SevenNet-l3i5 (machine-learned potential) run on Mg8S3O2SeTe2 (space group No. 25) (remark: doubtful: it relaxed to a cell whose proportions differ from the given one's by over 8%; without LO-TO splitting) finished: highest optical phonon frequency at Γ = 462 cm⁻¹
PET-OMAD-S (machine-learned potential) run on Pd10CdGaAs2 (space group Pmmm) (remark: without LO-TO splitting) finished: highest optical phonon frequency at Γ = 251 cm⁻¹
vdW-DF-cx run on BaLaPd2P2 (space group P-3m1) finished: density of states N(E) averaged over approximately EF ± 0.2 eV = 0.265 states/eV per atom
hybrid DFT (HSE06) run on GeSb4Se7 (space group No. 164), uniaxial strain ε = +1.5% along [1-100] finished: calculated smallest valence-to-conduction band gap at the same k-point = 0.343 eV